As substituting for Al near the interface of Al2O3 with the cation-terminated In0.5Ga0.5As(001) surface, 2.1 Å into the amorphous Al2O3 from interface 1, the upper cation-terminated (001) face of In0.5Ga0.5As against Al2O3, at a site bonded to 6 O | HSE06 hybrid DFT (remark: one site in one model; one charge is only metastable; includes a wider rearrangement of the stack; not converged with the cell's size; this method missed its lab check) | thermodynamic charge-state transition energy (+2/0) from the valence band top of In0.5Ga0.5As -0.12 eV | (+2/0) charge transition level below the CBM of In0.5Ga0.5As 0.64 eV | E_t − E_v (+2/0), a-Al2O3 2.15 eV | energy from the +2/0 transition level up to the amorphous Al2O3 CBM 3.29 eV | thermodynamic charge-state transition energy (+1/0) from the valence band top of In0.5Ga0.5As -0.95 eV | (+1/0) charge transition level below the CBM of In0.5Ga0.5As 1.47 eV
Ga on As's site near the interface of pseudomorphic In0.5Ga0.5As on InP(001), 6.7 Å into the In0.5Ga0.5As from interface 1, at a site bonded to 2 Ga + 2 In | HSE06 hybrid DFT (remark: one site in one model; this method missed its lab check) | thermodynamic charge-state transition energy (0/-1) from the valence band top of In0.5Ga0.5As 0.45 eV | (0/-1) charge transition level below the CBM of In0.5Ga0.5As 0.06 eV | thermodynamic charge-state transition energy (0/-1) from the valence band top of InP 0.92 eV | (0/-1) charge transition level below the CBM of InP 0.40 eV